Simulation summary

## zinc-blende InP [F-43m, cubic], (111) in-plane biaxial strain of +0.75%
GLLB-SC results
calculated bandgap: 1.33 eV
expt.: unstrained InP (F-43m): band gap = 1.35 eV (300 K)

## monoclinic Ga2AlP2N [Cm, monoclinic]
HSE06@PBE results
calculated bandgap: 1.17 eV

## rutile ZnF2 [P42/mnm, tetragonal], at a pressure of 3 GPa
HSE06@PBE results
calculated bandgap: 6.14 eV
expt.: ZnF2 (P42/mnm) at ambient pressure: band gap = 7.0 eV

## zinc-blende SnGe, (001) in-plane biaxial strain of +1.5%
r2SCAN results
calculated bandgap: 0.00 eV

## antifluorite K2S
HSEsol results
calculated bandgap: 3.34 eV

## tetragonal Au [I4/mmm, tetragonal]
WC results
calculated bandgap: 0.00 eV
expt.: Au (Fm-3m): band gap = 0 eV (a metal, no gap)

## trigonal Al3N2As [P3m1, trigonal], keeping the Al3N2P lattice
PBE results
calculated bandgap: 0.00 eV

## InAlO3 [R3m], +2.4% biaxial strain in the (0001) plane
PBE results
calculated bandgap: 1.75 eV